{"formula": "atomic nitrogen on Mo(100)", "case": "nitrogen overlayer of 10.1 atoms/nm² (8 per cell), most loosely bound atom at its most stable binding site, others left adsorbed", "xc": "rev-vdW-DF2", "height of N above the clean surface's top atoms [Å]": 0.53, "distance from N to the nearest Mo [Å]": 2.03, "distance from N to the nearest other N of the layer [Å]": 2.96, "Bader charge of N [e]": -1.37}